Computed values

At the r2SCAN meta-GGA level, Sc2Pd3Au4 in C2/m shows a volume of 17 Å³/atom.
At the HISS level, RhPd4Pt4 in Cm shows a volume of 15 Å³/atom.